First-principles data

PBE0 run on beta-Ga2O3 [C2/m], defect pair of a vacant Ga site and Al replacing Ga (remark: the host may rearrange around Al_Ga–v_Ga(-2); Al_Ga–v_Ga can rearrange into a lower defect) finished: (2-/-) thermodynamic transition level above the valence band edge = 2.43 eV, (3-/2-) thermodynamic transition level above the valence band edge = 2.52 eV
r2SCAN+rVV10 run on cotunnite-type EuCl2(001) slab, top layer Cl, then Eu, Cl and Cl finished: calculated surface gap = 1.21 eV
r2SCAN+rVV10 run on Sb3O2F5 [P2/c] finished: monolayer ionization energy = 7.10 eV, electron affinity of an isolated layer = 2.66 eV, layer thickness between outermost atomic planes = 7.92 Å, centre-to-centre layer separation in the crystal = 5.85 Å, nearest atom-pair distance across the interlayer gap = 2.69 Å
DFT-r2SCAN run on beta′-NbRu(001) slab, top layer half a layer of Ru, then Nb finished: local moment on the ruthenium atoms nearest the surface = 0.05 μB
r2SCAN+rVV10 run on Sr2Au2Bi(010) slab [Cmmm], top layer half a layer of Bi, then Sr finished: displacement of surface bismuth atoms away from the middle of the slab = -0.15 Å
r2SCAN+rVV10 with HSE06 band edges run on WMoSe4 [P-6m2] (remark: only lower bounds) finished: p-type limit of EF − EV = -1.64 eV, EC − EF at the n-type dopability limit = -1.01 eV
RPA+ on r2SCAN's orbitals run on θ-Al2O3, Ar hopping between interstitial positions, charge state 0 (remark: this method missed its lab check) finished: barrier height for migration in the [0 1 0] direction = 0.36 eV
r2SCAN with HSE06 band edges run on Na4GeO4 [P-1], Sb replacing Ge finished: number of unpaired electrons in the +1 charge state = 0.00, number of unpaired electrons in the 0 charge state = 1, number of unpaired electrons in the -1 charge state = 0.00